DFT results

Crystal	Symmetry	Functional	Result
BaSrCuZn	R3m	r2SCAN+rVV10	interband ε2 (3 eV) 2.6; interband ε2 (5 eV) 2.2
Ba6AgIn5	Cmmm, orthorhombic	r2SCAN	interband ε2 (0.5 eV) 60; interband ε2 (0.75 eV) 33; interband ε2 (1 eV) 23; interband ε2 (1.25 eV) 22; interband ε2 (1.5 eV) 18; interband ε2 (2 eV) 14
CaCu5In	R-3m, rhombohedral	r2SCAN	interband ε2 (0.5 eV) 129; interband ε2 (0.75 eV) 78; interband ε2 (1 eV) 49; interband ε2 (1.25 eV) 30; interband ε2 (1.5 eV) 22; interband ε2 (2 eV) 10
Y6C2Se3S	C2/m, monoclinic	r2SCAN	interband ε2 (0.5 eV) 18; interband ε2 (0.75 eV) 9.2; interband ε2 (1 eV) 5.0; interband ε2 (1.25 eV) 2.8; interband ε2 (1.5 eV) 2.1; interband ε2 (2 eV) 4.6
Ta3Al2C	P4132, cubic	r2SCAN	interband ε2 (0.5 eV) 102; interband ε2 (0.75 eV) 30; interband ε2 (1 eV) 29; interband ε2 (1.25 eV) 24; interband ε2 (1.5 eV) 27; interband ε2 (2 eV) 25
PaPtBe	P63/mmc, hexagonal	r2SCAN	interband ε2 (0.5 eV) 26; interband ε2 (0.75 eV) 29; interband ε2 (1 eV) 30; interband ε2 (1.25 eV) 33; interband ε2 (1.5 eV) 35; interband ε2 (2 eV) 21
Y5Ag4Au	P4/mmm	r2SCAN	interband ε2 (0.5 eV) 54; interband ε2 (0.75 eV) 53; interband ε2 (1 eV) 24; interband ε2 (1.25 eV) 9.8; interband ε2 (1.5 eV) 6.3; interband ε2 (2 eV) 5.7
BaMg4Zn	Pmma	r2SCAN	interband ε2 (3 eV) 7.0; interband ε2 (5 eV) 1.7
ordered Ba0.75Sr0.25Ag	Pmm2, orthorhombic	r2SCAN	interband ε2 (3 eV) 4.7; interband ε2 (5 eV) 3.0
Mg8RuGa2	C2/m, monoclinic	r2SCAN	interband ε2 (3 eV) 15; interband ε2 (5 eV) 2.9
LaAuN	P4/nmm, tetragonal	r2SCAN	interband ε2 (0.5 eV) 1.6; interband ε2 (0.75 eV) 2.2; interband ε2 (1 eV) 1.9; interband ε2 (1.25 eV) 2.5; interband ε2 (1.5 eV) 4.7; interband ε2 (2 eV) 9.6
Pd3CuZn2	Cmmm, orthorhombic	r2SCAN	interband ε2 (0.5 eV) 37; interband ε2 (0.75 eV) 33; interband ε2 (1 eV) 28; interband ε2 (1.25 eV) 23; interband ε2 (1.5 eV) 20; interband ε2 (2 eV) 15